| crystal | symmetry | case | functional | remark | result |
|---|---|---|---|---|---|
| CsP7 | #57 | (110) surface, terminated by P over 3 P (out of 7 P), half a plane of P, 2 P, 2 P, half a plane of P, 4 P (out of 7 P) and 2 Cs, from the bulk band edges | hybrid DFT (HSE06) | - | electron affinity 4.12 eV |
| TlPr2 | #59 | (001) surface, terminated by Tl over Pr | DFT (r2SCAN) | - | outer atoms move out from slab middle (Tl) -0.21 Å |
| beta-LaSc3(BO3)4 | R32 | (11-23) surface, ending in O over half a plane of O, La, half a plane of B, half a plane of O, half a plane of O, BO, half a plane of Sc and O, from the bulk band edges | hybrid DFT (HSE06) | - | electron affinity 1.15 eV |
| beta-GaS | P63/mmc | As on S's site | hybrid DFT (HSE06) | - | transition level above valence band (0/-1) 0.54 eV; transition level below conduction band (0/-1) 1.86 eV |
| GeSb2Te4 | #160 | Te-site N, Wyckoff site 3a, (x, y, z) = (0, 0, 0.11), atomic chemical potentials minimizing the defect formation energy | r2SCAN+rVV10 with HSE06 band edges | - | formation energy with Fermi level at valence band top (charge 0) 2.47 eV; formation energy with Fermi level at valence band top (charge -1) 2.47 eV |
| MnSrO3 | #20 | (110) surface, terminated by Sr over O | r2SCAN+U | - | moment within spheres of topmost atoms (Mn) 2.44 μB |
| InCdAgSe3 | #8 | Cd-site Li, under the most favorable growth conditions for the defect | r2SCAN+rVV10 with HSE06 band edges | further charges may be stable | formation energy with Fermi level at valence band top (charge -1) 0.73 eV |
| CrFe6Ge | P4/mmm | (101) surface, ending in half a plane of Fe over 2 Fe and 2 Fe and, on the other side, ending in half a plane of Fe over CrGe | DFT (r2SCAN) | - | mean surface energy 2.16 J/m²; mean tensile surface stress averaged over directions 1.2 N/m |
| GaScCu2O4 | #164 | Cu-site Er, under the most favorable growth conditions for the defect | r2SCAN with HSE06 band edges | further charges may be stable | formation energy with Fermi level in mid gap 4.20 eV |
| Al8Fe4Ca | #139 | (110) surface, terminated by CaFe2 over 2 Al and, on the other side, terminated by 2 Al over 2 Al and 2 Fe | DFT (r2SCAN) | - | mean surface energy 1.74 J/m²; mean tensile surface stress averaged over directions 0.7 N/m |
| ordered Hf0.5Zr0.5O2 | #7 | Si-vacancy pair (Si_Hf–V_Hf), modeled as an ordered alloy | hybrid DFT (HSE06) | Si_Hf–v_Hf(-4) may not be converged; shallow levels aren't counted | lowest stable charge -4 e |
| Al4SiO8 | #12 | native Al interstitial | r2SCAN with HSE06 band edges | further charges may be stable | zero phonon line (hole capture at charge +2) 4.32 eV; relaxation energy (hole capture at charge +2) 2.44 eV; mean phonon energy (hole capture at charge +2) 57 meV; lower bound on the Huang Rhys factor (hole capture at charge +2) 42.4; classical barrier to nonradiative capture (hole capture at charge +2) 0.36 eV; emission peak if radiative (hole capture at charge +2) 1.89 eV |
| MgO | Fm-3m | B on Mg's site next to a vacancy of Mg | DFT (r2SCAN) | at or just beyond a band edge in HSE06 | transition level above valence band (-1/-3) 5.99 eV |
| Pd5Sr6O15 | #5 | O monovacancy, on the 4c site with fractional coordinates (0.14, 0.85, 0.85) | r2SCAN with HSE06 band edges | - | unpaired electrons (charge +2) 0.00; unpaired electrons (charge +1) 1; unpaired electrons (charge 0) 0.00; unpaired electrons (charge -1) 1; unpaired electrons (charge -2) 0.00 |
| PrSbTe | #129 | neutral Te monovacancy, Te-rich chemical potentials | r2SCAN+rVV10 | - | defect formation energy 2.34 eV |
| In2MoO6 | P42/mnm | In vacancy, in the growth that favours it most | r2SCAN with HSE06 band edges | - | formation energy with Fermi level at valence band top (charge +2) 1.65 eV; formation energy with Fermi level at valence band top (charge 0) 3.83 eV; formation energy with Fermi level at valence band top (charge -3) 7.58 eV |
| chalcopyrite GaAs0.5P0.5 | #122 | (110) surface, terminated by Ga2AsP over Ga2AsP | DFT (r2SCAN) | - | empty surface states below conduction bottom 0.41 eV; tensile surface stress averaged over directions 0.6 N/m |
| Al2GaAs3 | #9 | As-site O, Wyckoff site 4a, (x, y, z) = (0.37, 0.25, 0.63), atomic chemical potentials minimizing the defect formation energy | r2SCAN with HSE06 band edges | further charges may be stable | formation energy with Fermi level in mid gap 2.73 eV |
| MoHfP | #189 | (11-20) surface, terminated by half a plane of Mo over Mo and, on the other side, terminated by half a plane of Mo over 3 P | DFT (r2SCAN) | - | mean surface energy 2.65 J/m²; mean tensile surface stress averaged over directions 2.2 N/m |
| velikite (SnHgCu2S4) | - | interstitial H | r2SCAN with HSE06 band edges | - | transition level above valence band (+1/0) 0.69 eV; transition level below conduction band (+1/0) 0.00 eV |
| NiMg2La | #63 | (010) surface, terminated by La over 2 Mg | DFT (r2SCAN) | - | surface energy 0.92 J/m² |
| eta-carbide Fe6W6C | - | (110) surface, terminated by half a plane of Fe over W2Fe3C | DFT (r2SCAN) | - | work function 4.16 eV |
| Hg0.867Ru0.133S | #216 | random alloy | r2SCAN+rVV10 | - | volume 24.4 Å³ per atom |
| orthorhombic Sr2Si | - | neutral Si monovacancy, Si-rich chemical potentials | DFT (r2SCAN) | - | unrelaxed formation energy 2.60 eV; change of net moment 1.9 μB |
| CuTiGe | #62 | dilute Nb solute | DFT (r2SCAN) | it replaces Ti | heat of solution at saturation 0.11 eV; change of volume 0.9 Å³ per solute atom |
| α-Sr3(PO4)2 | R-3m | (0001) surface, ending in Sr over 3 O | DFT (r2SCAN) | - | tensile surface stress averaged over directions 0.3 N/m |
| RbReO4 | I41/a | (101) surface, ending in O over O, Re and O | DFT (r2SCAN) | - | filled surface states above valence top 0.46 eV; tensile surface stress averaged over directions 0.0 N/m |
| Cs3IO5 | #63 | O-site S, Wyckoff position 8g (0.19, 0.75, 0.25) | r2SCAN with HSE06 band edges | further charges may be stable | transition level above valence band (+1/0) 1.65 eV; transition level below conduction band (+1/0) 2.32 eV |
| Cr2InSe4 | #227 | (111) surface, terminated by half a plane of Cr over In | DFT (r2SCAN) | - | surface energy 0.53 J/m² |
| Cu2Si | #71 | (001) surface, terminated by half a plane of Si over Cu | DFT (r2SCAN) | - | tensile surface stress averaged over directions 4.0 N/m |
| La3GaO6 | Cmc21 | (110) surface, ending in O over La, O and Ga, from the bulk band edges | hybrid DFT (HSE06) | - | electron affinity 0.23 eV |
| Cu3AsS4 | #31 | Cu interstitial migration, ion charge: 1, path: the easiest that leads in all three directions | r2SCAN on a learned potential's paths | - | migration barrier in all three directions 0.22 eV |